When gaseous Cu(acac)(NCMe)⁻ (doublet, anion of: (acetonitrile)(acetylacetonato)copper) is calculated with ωB97X-D3(BJ) (remark: the ion is at best metastable), the Hirshfeld charge on Cu is 0.31 e, the Hirshfeld charge on the acac ligand is -0.64 e, the Hirshfeld charge on the acetonitrile ligand is -0.67 e, the spin population (Hirshfeld) of the copper atom is 0.07, the Hirshfeld spin population on the acetylacetonato ligand is 0.01 and the Hirshfeld spin population on the acetonitrile ligand is 0.92. When gaseous CuH(acac) (name: (acetylacetonato)hydridocopper) is calculated with ωB97X-D3(BJ), the Hirshfeld charge on Cu is 0.52 e, the partial charge (Hirshfeld) of the lone H on central Cu is -0.20 e, the Hirshfeld charge on the acac ligand is -0.32 e, the spin population (Hirshfeld) of the copper atom is 0.73, the net Hirshfeld spin population at the lone H ligand of the central Cu is 0.13 and the Hirshfeld spin population on the acetylacetonato ligand is 0.14. We ran ωB97X-D3(BJ) on gaseous CuCp(PH3)⁺ (doublet, cation of: (cyclopentadienyl)(phosphine)copper) and found that its Hirshfeld charge on Cu is 0.42 e, its charge on the Cp moiety from Hirshfeld population analysis is 0.28 e, its Hirshfeld charge on PH3 is 0.30 e, its spin population (Hirshfeld) of the copper atom is 0.20, its integrated spin density on the cyclopentadienyl moiety (Hirshfeld partitioning) is 0.78 and its spin population on the PH3 fragment from Hirshfeld analysis is 0.02. We ran ωB97X-D3(BJ) on gaseous CuBr⁻ (doublet, anion of: copper monobromide) and found that its Hirshfeld charge on Cu is -0.40 e, its Hirshfeld charge on Br is -0.60 e, its spin population (Hirshfeld) of the copper atom is 0.92 and its spin population (Hirshfeld) of the bromine atom is 0.08.